Simulation summary

| Compound | Space group | Method | Lowest zone-centre optic mode frequency (negative when imaginary) [cm-1] |
|---|---|---|---|
| Sr2Hf2ZrO8 | C2/m | MACE-MPA-0 (machine-learned potential) | 79.96 |